DFT results

hydroxylated α-cristobalite SiO2(101) (single silanols, 4.9 OH/nm²), band of the torsion of OH bonded to Si (one mode per cell) at the reacting site before the step O-HfCl(OH)2* + H2O → O-Hf(OH)3* + HCl (earlier: HfCl4 binds at O-H and loses Cl as HCl, then H2O replaces the grafted group's Cl with OH, releasing HCl (twice)), 1.6 nm² supercell by r2SCAN+rVV10 → portion of the band attributable to the stated motion 76 %